| Compound | Space group | System | Method | V/N [Å³/atom] |
|---|---|---|---|---|
| Ti6NbN7 | R-3m | at 3 GPa | r²SCAN | 9.6 |